{"formula": "La4GeSb", "case": "film, in (001) orientation,, around 9 Å in thickness, indices relative to the ordered structure's axes, outermost Sb exchanged for Bi", "xc": "vdW-DF3-opt2", "work function Φ [eV]": 3.8}
{"formula": "Fr2N2Br(010) surface", "sg": "C2/m", "case": "7.4-Å-thick slab", "xc": "r2SCAN meta-GGA", "work function Φ [eV]": 1.5}
{"formula": "Cu8Ag(0001) surface", "sg": "R-3", "case": "12.5-Å-thick slab", "xc": "MS-B86bl", "work function Φ [eV]": 4.6}
{"formula": "NbNi8", "sg": "I4/mmm", "case": "(100) surface, 3.7 Å film", "xc": "DFT (PBEsol)", "work function Φ [eV]": 4.8}
{"formula": "ZnAuPd2", "case": "film, in (110) orientation,, ~9 Å thick", "xc": "HSE03", "work function Φ [eV]": 4.9}
{"formula": "Pt2IrNb3(110) surface", "sg": "P4/mmm", "case": "6.0-Å-thick slab", "xc": "HISS", "work function Φ [eV]": 4.5}
{"formula": "Ni2PtCo3", "case": "film, in (001) orientation,, ~10 Å thick, outermost Co replaced by Fe", "xc": "DFT (PBEsol)", "work function Φ [eV]": 4.8}
{"formula": "GaHf2N(11-20) surface", "sg": "R-3m", "case": "9.5-Å-thick slab", "xc": "DFT (PBEsol)", "work function Φ [eV]": 3.4}
{"formula": "Cr2As", "sg": "P4/nmm", "case": "(001) surface, 12.4 Å film", "xc": "DFT (PBEsol)", "work function Φ [eV]": 4.1}
{"formula": "Zn2AuLa3(110) surface", "sg": "P4/mmm", "case": "7.9-Å-thick slab", "xc": "HISS", "work function Φ [eV]": 3.1}
{"formula": "Pb8Te(001) surface", "sg": "I4/mmm", "case": "5.0-Å-thick slab", "xc": "r2SCAN meta-GGA", "remark": "doubtful", "work function Φ [eV]": 3.7}
{"formula": "NiZr3(100) surface", "sg": "Cmcm", "case": "8.0-Å-thick slab", "xc": "HSE06 hybrid DFT", "work function Φ [eV]": 3.3}
{"formula": "Zr3Y(0001) surface", "sg": "P63/mmc", "case": "10.4-Å-thick slab", "xc": "r2SCAN meta-GGA", "work function Φ [eV]": 3.8}
{"formula": "Pd2La2Te(100) surface", "sg": "P4/mbm", "case": "11.7-Å-thick slab", "xc": "mBEEF", "work function Φ [eV]": 2.6}
{"formula": "Zr3Hf2N4(10-11) surface", "sg": "P-3m1", "case": "8.2-Å-thick slab", "xc": "r²SCAN+SOC", "work function Φ [eV]": 3.4}
{"formula": "SnAu8(001) surface", "sg": "I4/mmm", "case": "8.2-Å-thick slab", "xc": "HSE12", "work function Φ [eV]": 4.9}